Simulation summary

DD-PBE0 on HSE06 geometries gives Cu on Mg's site in MgO in Fm-3m (charge +1, spin 1, about Oh symmetry, nucleus: Mg with 6 O at 2.08 to 2.11 Å, 2.98 Å from the atom with the most spin, mean of 12 alike) (remark: the isotropic part lacks core polarization) an isotropic ²⁵Mg hyperfine coupling a of 0.44 MHz and an axial ²⁵Mg hyperfine coupling b (A∥ = a + 2b) of -0.12 MHz.